crystal, symmetry, case, method, remark, result
bixbyite In2O3, -, "Y_{In} center, ground-state structure at each charge state q", HSE, not checked against measurements, "relaxation volume in charge state +1 with the Fermi level at the valence band maximum 6.1 Å3; V_rel (q = +1, EF = CBM) 12.0 Å3"
GaN, -, "Na_{Ga} center, charge 0, spin 1, about Cs symmetry, nucleus: N with 3 Ga at 1.94 to 1.96 Å and 1 Na at 2.25 Å, with the most spin, mean of 2 alike", HSE, -, ¹⁴N Fermi contact hyperfine constant 13.3 MHz; dipolar hyperfine coupling T of ¹⁴N (A∥ = A_iso + 2T) 18.2 MHz; ¹⁴N NQCC 4.09 MHz; ηQ 0.03; spin-up minus spin-down electron count in the atom's Voronoi cell 0.777 electrons; s contribution to the site's PAW-sphere spin magnetisation 0.019 electrons
the reaction SiH3N(CH3)2* → N(CH3)2* + SiH3* on Si-terminated hexagonal MoSi2(10-11), -, -, RPBE//rev-vdW-DF2, -, TS energy vs. gas-phase reactant 0.81 eV
cubic BN, F-43m, "Sn replacing B at the coherent twin interface with (111) twin plane, rotational twin, charge state +1", HSE06 on r²SCAN geometries, not checked against measurements, "dopant segregation energy at the site closest to the fault plane, taken from the side of the polar fault with the lower dopant energy, negative values meaning segregation is favored -0.183 eV; dopant segregation energy at the most favorable site near the fault, taken from the side of the polar fault with the lower dopant energy, negative values meaning segregation is favored -0.282 eV"
diffusion of the Al self-interstitial along the coincidence interface of Al3Sc(111) with Ta-terminated WC-type TaN(0001), -, "matched at 1:4 surface cells, rotated by 0°, TaN strained by -1.6% and -1.6%", RPBE, the same calculation in r2SCAN missed its lab check; an idealized interface, "ΔEm ([10-1]) 0.30 eV; ΔEm ([-12-1]) 0.30 eV; lowest-direction migration energy relative to bulk 0.25 eV; migration barrier in the easiest direction minus the bulk's, plus the segregation energy -0.70 eV"
a free-standing (101) film of 6 cation layers cut from anatase (I41/amd) TiO2, -, "2×1 cell, bare", PBEsol on r²SCAN+rVV10 geometries, not checked against measurements, E_surf (mean of both faces) 0.6 J/m²; size of the vacuum-level shift from one face to the other 0.01 eV
hydroxylated m-ZrO2(-111) surface (4.5 bridging OH/nm²), -, "reaction HfCp2Me2 → Hf(C5H5)2Me* + Me* (HfCp2Me2 = bis(cyclopentadienyl)dimethylhafnium), at a gas pressure of 10 Pa, in a 1.33 nm² simulation cell", transition-state theory on HSE06-D3(BJ)//r²SCAN+rVV10, "r2SCAN+rVV10 missed its lab check on sticking probabilities; a lower path may exist; includes a rearrangement of the surface; the product can fall back, so it assumes a further step that takes 1 s; with estimated vibrations", "log10 of the site-normalised net rate (s⁻¹) at 150 °C, parallel reactions not considered 2.1; log10 of the site-normalised net rate (s⁻¹) at 250 °C, parallel reactions not considered -0.2; log10 of the site-normalised net rate (s⁻¹) at 350 °C, parallel reactions not considered -2.6; log10 of the site-normalised net rate (s⁻¹) at 450 °C, parallel reactions not considered -4.3"
"e + SiH2BrI → I + SiH2Br+ + 2e (dissociative ionization, gas phase)", -, -, B2GP-PLYP-D3(BJ)//ωB97X-D3(BJ), not checked against measurements, thermochemical onset at 0 K 10.83 eV